[r2SCAN on HSE06 geometries] alpha-Al2O3 (R-3c), substitutional Ca impurity at the Al site adjacent to a substitutional C impurity at the Al site, q = +1, S = 1/2, approximately C1 symmetry (remark: a lower, rearranged state exists): net spin on all the Al atoms = 0.00 electrons, net spin on all the C atoms = 0.00 electrons, net spin on all the Ca atoms = 0.01 electrons, net spin on all the O atoms = 0.99 electrons
[DD-PBE0 on HSE06 geometries] wurtzite AlN (P63mc), substitutional Ti impurity at the Al site adjacent to a substitutional Sc impurity at the Al site, charge state 0, total spin 1/2, point group approx. Cs: net spin on all the Al atoms = 0.04 electrons, net spin on all the N atoms = 0.09 electrons, net spin on all the Sc atoms = 0.03 electrons, net spin on all the Ti atoms = 0.83 electrons